Within HSE06 on r²SCAN geometries, Si-doped InAs (F-43m, 6.6×10²⁰ cm⁻³, 3.7% of In sites substituted) (regular array of uncharged dopant atoms, r2SCAN+rVV10-optimized cell of the undoped host, spin-orbit effects omitted) (remark: this method missed its lab check) is found to have a theoretical ΔE_g on doping (host-like band edges) of -0.159 eV.
diamond-cubic Si (Fd-3m) with 3.12% of its atoms replaced by Pb (1.5×10²¹ cm⁻³) (neutral dopants in a periodic supercell, undoped r2SCAN lattice parameters, without SOC) was studied in HSE06 on r²SCAN geometries (remark: this method missed its lab check; other states lie between the host-like edges), where its theoretical ΔE_g on doping (host-like band edges) equals -0.136 eV.
Within LAK on r²SCAN geometries, P-doped SiGe (F-43m, 2.2×10²⁰ cm⁻³, 0.926% of Ge sites substituted) (non-SOC calculation, ordered alloy host at its undoped r2SCAN lattice constants, periodic neutral impurity array) (remark: the same calculation in HSE06 missed its lab check) is found to have a theoretical ΔE_g on doping (host-like band edges) of -0.013 eV.
Within HSE06 on r²SCAN geometries, Al-substituted InGaZnO4 (R3m, 25% of the Ga sublattice, 3.1×10²¹ cm⁻³) (gallium and zinc occupying different crystal layers, neutral dopant superlattice, r2SCAN cell parameters of the undoped host, SOC excluded) (remark: this method missed its lab check) is found to have a theoretical ΔE_g on doping (host-like band edges) of 0.125 eV.